Ga diffusion along the Σ5(210)[001] STGB in fcc Cu by DFT (r2SCAN) (remark: this method missed its lab check) → energy of the substitutional Ga above the most stable state of Ga there 0.00 eV, energy of the pair of substitutional Ga and a vacancy on Cu sites above the most stable state of Ga there 0.33 eV, energy of the Ga interstitial or interstitialcy above the most stable state of Ga there 0.28 eV